DFT results

Cd2HgSe3 (I-4m2)
functional: r2SCAN meta-GGA
lattice parameter a: 4.356 Å
lattice constant c: 18.44 Å